Simulation summary

compound; system; functional; remark; result
surface reaction SiIOH(a) → SiOH(a) + I(a) on the Si termination of hexagonal MoSi2(10-11); -; rev-vdW-DF2; "not checked against measurements; the surface itself rearranges"; energy of reaction with all species adsorbed separately -0.47 eV
reaction Ru(cyclo[C(CHCH3)CHCHCHCH])(EtCp)* → Ru(EtCp)* + cyclo[C(CHCH3)CHCHCHCH]* on Al-terminated RuAl(100); -; RPBE//rev-vdW-DF2; "this method puts whole depositions too far uphill; a bond is so stretched that an adsorbate may be little more than its pieces"; energy of reaction with all species adsorbed separately -1.49 eV
*CH3NHC → *CH3NC + *H over Co(0001); -; RPBE//rev-vdW-DF2; not checked against measurements; energy of reaction with all species adsorbed separately 0.09 eV
the reaction MoH(Cp)* → MoH* + (Cp)* on Mo(110); -; optB88-vdW//rev-vdW-DF2; this method puts whole depositions too far uphill; energy of reaction with all species adsorbed separately 0.17 eV
breakup of surface-bound Al(CH3CH(CH2)CH3)F2 into surface-bound Al(CH3CH(CH2)CH3)F and one F adatom on aluminum-terminated gamma-TiAl(110); -; rev-vdW-DF2; this method puts whole depositions too far uphill; energy of reaction with all species adsorbed separately 0.43 eV
dissociation step *RhCl(CO) → *RhCl + *CO on O/Rh(111) with 7.9 O atoms per nm² already on the surface; slab area 1.01 × 10⁻¹⁴ cm² per cell; rev-vdW-DF2; "this method puts whole depositions too far uphill; the layer rearranges into a higher form than its reference, and a lower one may exist; the search may have missed a lower arrangement of the layer"; energy of reaction with all species adsorbed separately 0.26 eV
the reaction MoH2* → MoH* + H* on Si-terminated Mo3Si(110); -; optB88-vdW//rev-vdW-DF2; this method puts whole depositions too far uphill; energy of reaction with all species adsorbed separately 0.21 eV
reaction Cu(hfac)* → Cu(CF3C(O)CC(CF3)O)* + H* on Cu(111); hfac: hexafluoroacetylacetonate; rev-vdW-DF2; this method puts whole depositions too far uphill; energy of reaction with all species adsorbed separately 0.83 eV
splitting of adsorbed Ta(NH)Br3 into adsorbed TaNBr3 and one hydrogen adatom on the nitrogen-terminated (10-11) plane of epsilon-phase TaN; -; RPBE//rev-vdW-DF2; this method puts whole depositions too far uphill; energy of reaction with all species adsorbed separately -1.35 eV
Al(C2H5)3F* → Al(C2H5)2F* + C2H5* on Al-terminated Al3Ti(110); -; RPBE//rev-vdW-DF2; this method puts whole depositions too far uphill; energy of reaction with all species adsorbed separately -0.12 eV
OH/NH-covered β-Si3N4(0001), with 6.0 OH nm⁻² and 6.0 NH nm⁻²; reaction Mo(MeCp)(CO)2(NO) → Mo(MeCp)(CO)(NO)* + CO (Mo(MeCp)(CO)2(NO) = dicarbonyl(methylcyclopentadienyl)(nitrosyl)molybdenum), 1.50 nm² of surface per supercell; rev-vdW-DF2//r2SCAN+rVV10; "not checked against measurements; the slab has a lower form"; "ΔE_rxn (separated reactants → adsorbed products) 0.83 eV; reaction energy between isolated reactants and isolated products 0.89 eV; energy cost of desorbing the volatile by-product 0.05 eV"
SiOCH model surface of methylated a-SiO2 (2.8 Si-CH3/nm², 1.4 OH/nm²); "reaction Hthd → thd* + H* (by O-H scission, opening one of the surface's Si-O bonds; Hthd = 2,2,6,6-tetramethyl-3,5-heptanedione (enol)), 1.45 nm² of surface per supercell"; ωB97M-V//r2SCAN+rVV10; "not checked against measurements; one patch of a glass that a learned potential made; the slab may have a lower form"; ΔE_rxn (separated reactants → adsorbed products) -0.31 eV
reaction Ti(CH3)* + H* → Ti* + CH4* on Si-terminated C54-TiSi2(111); -; optB88-vdW//rev-vdW-DF2; this method puts whole depositions too far uphill; energy of reaction with all species adsorbed separately -0.02 eV
Si(100)-(2×1) passivated with one Cl per dimer atom (two per dimer); "etch step (*Ge)2(*GeCl)SiCl → the surface without it + SiCl2(g) (SiCl2 leaving, with its neighbour's Cl; Ge in place of three of the site's Si neighbours), periodic surface cell, 1.18 nm² in area"; HSE06-D3(BJ)//r2SCAN+rVV10; "r2SCAN+rVV10 missed its lab check on desorption; for the first to leave a perfect terrace"; "reaction energy with the separated products as the final state 4.53 eV; energy of the desorbed gaseous product relative to its adsorbed state 0.78 eV"
amorphous Si2N2O; reaction Si-O + HF → Si-F + H-O of one molecule with one Si-O bond, lowest found in a search over such bonds; r2SCAN on r2SCAN+rVV10 geometries; "the same calculation in r2SCAN+rVV10 missed its lab check on reaction energies; a learned potential made the glass"; reaction energy relative to the gas-phase molecule and the pristine glass (negative = exothermic) -1.19 eV
the reaction cyclo[CH2CH2CHCHCH]* → CpH* + H* on Mo/N-terminated β-Mo2N(001); -; rev-vdW-DF2; not checked against measurements; energy of reaction with all species adsorbed separately -0.35 eV